Computed values

HSE06 run on Ba4FeTi2O10 (space group Cmce) finished: calculated min. direct gap = 3.55 eV
r2SCAN+rVV10 run on CsAgHgCl4 (space group P21/m) finished: mean atomic volume = 29.2 Å³/atom
r2SCAN + SOC run on K2Mg(SeO3)2 (space group R-3m) finished: hole-band spin splitting = 0.00 meV, VB spin-splitting coefficient α = 0.00 eV Å, magnitude of the conduction-band spin splitting = 0.00 meV, linear spin-splitting coefficient of the conduction band = 0.00 eV Å
r²SCAN run on La4AuIn3 (space group P4/mmm) finished: CIELAB lightness L* = 83, CIELAB a* = -1, CIELAB yellow-blue coordinate b* = 4, C* (CIELAB color) = 4